Calculated properties

Task: estimate the r²SCAN+rVV10 result for In4 S2 Se3(31$\bar{2}$) surface [#12] (outermost layer S, subsurface In$_4$Se$_3$).
Answer: isotropic surface stress f (tensile positive) 0.3 N/m

Q: What does r²SCAN give for Ca3 In1 Na3 P4(10$\bar{1}$0) surface [#186] (outermost layer Ca, subsurface 2 Na)?
A: The isotropic surface stress f (tensile positive) is -0.2 N/m.

Q: What does r²SCAN give for B1 Ni1 Ta1(100) surface [#63] (outermost layer B1 Ni1 Ta1, subsurface B1 Ni1 Ta1)?
A: The isotropic surface stress f (tensile positive) is 1.7 N/m.

Q: What does r²SCAN+rVV10 give for As1 Sb3 Te6(10$\bar{1}$) surface [#11] (outermost layer Te, subsurface Sb)?
A: The isotropic surface stress f (tensile positive) is 0.1 N/m.

Task: estimate the r²SCAN result for Al2 Pt2 Sr1(103) surface [#139] (outermost layer Al, subsurface Pt).
Answer: isotropic surface stress f (tensile positive) 0.7 N/m

Task: estimate the r²SCAN+rVV10 result for the (0001) surface of CaMg2Sb2 [P-3m1] (ending in Mg over Sb).
Answer: isotropic surface stress f (tensile positive) 0.2 N/m

Q: What does r²SCAN give for Mn1 Rh1 Ru1 Ta1(100) surface [#216] (outermost layer a half layer of RuRh, subsurface TaMn)?
A: The isotropic surface stress f (tensile positive) is 2.7 N/m.

Q: What does r²SCAN give for the (101) surface of CaHf2Rh3 [P4/mmm] (ending in Hf over Rh)?
A: The isotropic surface stress f (tensile positive) is 0.8 N/m.

Q: What does r²SCAN give for Al3 Ni5(221) surface [#65] (outermost layer NiAl, subsurface Ni$_3$Al)?
A: The isotropic surface stress f (tensile positive) is 3.1 N/m.

Task: estimate the r²SCAN result for Cu1 Ga1 Mg2 S4(101) surface [#121] (outermost layer a half layer of Cu, subsurface S).
Answer: isotropic surface stress f (tensile positive) -0.2 N/m

Task: estimate the r²SCAN+U result for Co2 Ir1 O6(110) surface [#136] (outermost layer O (out of 3 O), subsurface 2 O (out of 3 O) and Co$_4$Ir$_2$O$_6$).
Answer: isotropic surface stress f (tensile positive) -0.3 N/m

Task: estimate the r²SCAN result for antiperovskite Ca$_3$SnO(110) surface [#221] (outermost layer a half layer of Ca, subsurface CaSnO) (remark: The ionisation energy lies outside the usual range, so it may be wrong).
Answer: isotropic surface stress f (tensile positive) 0.2 N/m

Task: estimate the r²SCAN result for Mo3 V1 Zr2(01$\bar{1}$2) surface [#166] (outermost layer a half layer of VMo, subsurface Zr).
Answer: isotropic surface stress f (tensile positive) 3.1 N/m

Task: estimate the r²SCAN+rVV10 result for Bi1 F3 N2(012) surface [#11] (outermost layer Bi, subsurface NF).
Answer: isotropic surface stress f (tensile positive) -0.1 N/m

Task: estimate the r²SCAN result for Ge1 Ni2 Zn3(111) surface [#227] (outermost layer a half layer of Ge, subsurface 3 Zn).
Answer: isotropic surface stress f (tensile positive) 1.4 N/m

Task: estimate the r²SCAN result for the (100) surface of Pt3AgZn2 [P4/mmm] (ending in half a plane of Pt over AgZn2).
Answer: isotropic surface stress f (tensile positive) 1.6 N/m